Simulation summary

With MS-PBEl, we obtain for the neutral Sc vacancy (V_Sc) (site 1 of 2) in Sc₆O₅ [C2/m, monoclinic] (33-atom supercell) a density of states N(E) averaged over approximately EF ± 0.4 eV of 0.442 states/eV per atom.

Calculations on a neutral Ni-on-Si antisite (next to 3 Si and 4 Ti) in TiNiSi4 [C2/m] (36-atom cell) with HSE06 yield a density of states N(E) averaged over approximately EF ± 0.4 eV of 0.285 states/eV per atom.

With SCAN, we obtain for Ba₂LiAg₃In₄ [P-4m2, tetragonal] a density of states N(E) averaged over approximately EF ± 0.4 eV of 0.620 states/eV per atom.

Calculations on Hf₃Zr₂CN₄ [R3m, rhombohedral] with MS0 yield a density of states N(E) averaged over approximately EF ± 0.4 eV of 0.275 states/eV per atom.

Calculations on Ir3Ga2Al [P4/mmm] with r²SCAN (remark: doubtful: the average over energy may be far from the value at the Fermi level itself, and can even change the other way) yield a density of states N(E) averaged over approximately EF ± 0.4 eV of 0.382 states/eV per atom.

With optB88-vdW, we obtain for Hf on the Zr site (Hf_Zr) in ZrTiMo₂C₄ [P-1, triclinic] (substitution level 1/4) a density of states N(E) averaged over approximately EF ± 0.4 eV of 0.347 states/eV per atom.

With r2SCAN+SOC, we obtain for Cu on the Ru site (Cu_Ru) in RuN₂ [Pnnm, orthorhombic] (substitution level 1/8) a density of states N(E) averaged over approximately EF ± 0.4 eV of 0.407 states/eV per atom.

With r²SCAN, we obtain for Pt substituting for Ag (next to 5 Ag and 7 Au) in Au7Ag5 [C2/m] (1 in 15) a density of states N(E) averaged over approximately EF ± 0.4 eV of 0.248 states/eV per atom.

Calculations on the neutral Se vacancy (V_Se) (site 2 of 5) in Hf₄TaSe₁₀ [P-3m1, trigonal] (45-atom supercell) with r2SCAN+D3(BJ) yield a density of states N(E) averaged over approximately EF ± 0.4 eV of 0.326 states/eV per atom.

With HSE06, we obtain for Sc4Hf3Zr3Co4 [P-1] a density of states N(E) averaged over approximately EF ± 0.4 eV of 0.815 states/eV per atom.

Calculations on Ti on the Ta site (Ti_Ta) (6-fold site) in Ta₃ZnC₂ [P6₃/mmc, hexagonal] (substitution level 1/24) with r2SCAN+SOC yield a density of states N(E) averaged over approximately EF ± 0.4 eV of 0.366 states/eV per atom.

With r2SCAN+SOC, we obtain for Zn on the Ni site (Zn_Ni) in MgNi₂In₄ [R-3m, rhombohedral] (substitution level 1/8) a density of states N(E) averaged over approximately EF ± 0.4 eV of 0.434 states/eV per atom.